Compound; Symmetry; System; Method; Result
SiC; P63mc, #186; interstitial oxygen at the basal 90° Shockley partial with an silicon core, 4H polytype, Burgers vector 1/3⟨1-100⟩, line along ⟨11-20⟩, glide plane (0001), core structure: glide set, with the single-period reconstruction, one defect per 12.3 Å of line; r²SCAN; "shortest interatomic distance to O at the core in charge state 0 1.59 Å; q_Löwdin(O) at the dislocation core, defect charge q = 0 -0.82 e; distance from the dislocation core center to the most stable site, q = 0 0.2 Å; excess Voronoi volume of its most stable site in the clean dislocation core, for charge state 0 5.0 %"
BAs; F-43m, #216; O_As substitutional defect at a 90° Shockley partial with B core, Burgers vector 1/6⟨112⟩, line along ⟨110⟩, glide plane (111), core structure: glide set, with the double-period reconstruction, one defect per 13.5 Å of line; r²SCAN; "nearest-neighbour distance of O in the bulk, charge state 0 1.45 Å; q_Löwdin(O), bulk, defect charge 0 -0.42 e; Hirshfeld magnetic moment of O in the bulk in charge state 0 0.05 μB; ΔV_rel (bulk, q = 0) -2.3 Å^3"